Calculations on cubic ZrO2(110) on top of cubic Cu(110) with r²SCAN+rVV10 (remark: it rests on a soft mode; an idealized interface; this method failed its lab check) yield an inverse interface capacitance with relaxed ions of 1.3 m²/F and an added equivalent oxide thickness with relaxed ions of 0.4 Å.

Calculations on P4/nmm LaCuOSe(102) on I4/mmm Ba2ZnN2(001) with r²SCAN+rVV10 yield a work of separation of 1.19 J/m², a shortest distance across of 1.95 Å and an interface dipole of 1.85 eV.

With r²SCAN+rVV10 with HSE06 band edges, we obtain for In2Se3-oct on HfS3 (remark: this method failed a lab check: barrier for holes) a hole barrier from the lower sheet into the upper of 0.304 eV.

With r²SCAN+rVV10 with HSE06 band edges, we obtain for the hexagonal GdInO3(10-10)/cubic AlSb(100) heterointerface (remark: 4f levels left out) a valence offset (film less substrate) of -3.11 eV and a conduction offset (film less substrate) of -1.12 eV.

Calculations on the Ru2Si/Ga2AsSb(001) interface with r2SCAN yield an interface energy of 0.71 J/m².

With r2SCAN, we obtain for a-Al2O3 with a crystalline NbZrC2 overlayer, with 4.5 interfacial O atoms per nm² (remark: a learned potential made the glass; this method failed its lab check) an effective work function of 3.768 eV.

With r2SCAN, we obtain for F in an interstitial site at the interface between TiSi(001) and the Si(111) substrate (1.95×10¹⁴ per cm²) (remark: another sort of site lies lower; the Fermi level reaches a band edge; an idealized interface; this method failed its lab check) an electron barrier of 0.04 eV and a hole barrier of 0.73 eV.

With HSE06, we obtain for the tetragonal CuGaTe2(110)/cubic ZnTe(110) heterointerface (remark: this method missed its lab check) a conduction offset (film less substrate) of -0.39 eV.